## Hf1 La2 O4 (P3m1)
DFT (r2SCAN) results
density: 7.09 g/cm³
energy above competing phases: 66 meV/atom
cohesive energy: 7.07 eV/atom
states at Fermi level: 0.10 per eV per atom

## Cu4 Pd1 (P4_2/m)
DFT (r2SCAN) results
density: 9.80 g/cm³
energy above competing phases: 14 meV/atom
cohesive energy: 4.00 eV/atom
states at Fermi level: 0.30 per eV per atom

## Cu5 Zr3 (C2/c)
DFT (r2SCAN) results
density: 7.85 g/cm³
energy above competing phases: 26 meV/atom
cohesive energy: 4.72 eV/atom
states at Fermi level: 0.69 per eV per atom

## Ba1 Co1 In1 O4 (P6_3)
r2SCAN+U results
density: 5.18 g/cm³
energy above competing phases: 139 meV/atom

## Cu1 O6 Pt2 Sc1 (P-1)
DFT (r2SCAN) results
density: 8.83 g/cm³
energy above competing phases: 63 meV/atom
cohesive energy: 5.06 eV/atom

## La3 Sb1 Se4 Sr1 (R3)
DFT (r2SCAN) results
density: 5.87 g/cm³
energy above competing phases: 63 meV/atom
cohesive energy: 5.03 eV/atom

## Be1 Cu3 (Fm-3m)
DFT (r2SCAN) results
density: 7.77 g/cm³
energy above competing phases: 62 meV/atom
cohesive energy: 3.87 eV/atom
states at Fermi level: 0.28 per eV per atom

## Cr5 Mn1 N3 (Cm)
DFT (r2SCAN) results
density: 6.29 g/cm³
cohesive energy: 4.33 eV/atom
states at Fermi level: 0.411 per eV per atom

## Fe12 Ga5 Ge1 V6 (Cmmm)
DFT (r2SCAN) results
density: 7.95 g/cm³
energy above competing phases: 82 meV/atom
cohesive energy: 4.37 eV/atom
states at Fermi level: 0.52 per eV per atom

## CoHfSnO6 (P321)
r2SCAN+U+rVV10 results
density: 7.64 g/cm³
energy above competing phases: 95 meV/atom

## Al1 Ga1 Se2 Te1 (Cc)
r2SCAN+rVV10 results
density: 4.76 g/cm³
energy above competing phases: 55 meV/atom
cohesive energy: 3.63 eV/atom

## Al1 Hf1 O6 V1 (Pna2_1)
r2SCAN+rVV10 results
density: 6.70 g/cm³
energy above competing phases: 6 meV/atom
cohesive energy: 6.82 eV/atom

## ScAlP (P21/c)
r2SCAN+rVV10 results
density: 3.15 g/cm³
energy above competing phases: 66 meV/atom
cohesive energy: 4.91 eV/atom
states at Fermi level: 0.21 per eV per atom

## Cs3 I1 S1 (P4/nmm)
DFT (r2SCAN) results
density: 3.92 g/cm³
energy above competing phases: 56 meV/atom
cohesive energy: 2.65 eV/atom

## As1 Fe1 Nb1 Ni1 (Pnma)
r2SCAN+rVV10 results
density: 8.67 g/cm³
energy above competing phases: 100 meV/atom
cohesive energy: 5.28 eV/atom
states at Fermi level: 0.54 per eV per atom

## Ag1 Cu2 Ir1 (P4/nmm)
DFT (r2SCAN) results
density: 13.07 g/cm³
energy above competing phases: 34 meV/atom
cohesive energy: 4.41 eV/atom
states at Fermi level: 0.44 per eV per atom